DFT results

Pb4GaTaO8 (Cmmm) by LDA -> electron band mass 0.34 m_0
Li$_{2}$Ba$_{2}$SbBi (P$\bar{6}$m2) by WC -> electron band mass 0.32 m_0